Simulation summary

DFT-HSE06 predicts that Ga₂CoHf (Cmcm) (+2% biaxial strain in the (100) plane, other dimensions held) has a density of states within about 0.2 eV of the Fermi level of 0.330 states/eV per atom.

DFT-PBEsol predicts that InMnTi₂ (P4/mmm) (at 8 GPa) has a density of states within about 0.2 eV of the Fermi level of 0.440 states/eV per atom and a mean Fermi velocity of 2.559 10⁵ m/s.

DFT-r2SCAN gives ZnHfNbC (P2/m) (on the lattice of MgHfNbC) a density of states within about 0.2 eV of the Fermi level of 0.526 states/eV per atom, a shear modulus (Hill average) of 56.29 GPa, a Young's modulus (Hill average) of 136.5 GPa, a Poisson's ratio (Hill average) of 0.212, a longitudinal speed of sound in a polycrystal of 4.250 km/s and a transverse speed of sound in a polycrystal of 2.568 km/s.

DFT-r2SCAN gives Hf₃Sb₄ (I4/mmm) a density of states within about 0.2 eV of the Fermi level of 0.456 states/eV per atom.